Calculated properties

[r2SCAN+rVV10] (101) surface of α-cristobalite SiO₂ with 4.9 Q³ silanols/nm², band of the antisymmetric N-C stretch of CH3 bonded to N (3 modes per cell) at the reacting site after the step La-O-H* + Hf(NMe2)4 → La-O-Hf(NMe2)3* + HNMe2 (earlier: LaCp3 binds at O-H and loses Cp as CpH, then H2O replaces the grafted group's Cp with OH, releasing CpH (twice)), lateral cell size 1.6 nm² (remark: not checked against measurements; other bonds also changed, which the equation doesn't show; the product may have lower forms): out-of-plane IR intensity per cell = 34 km/mol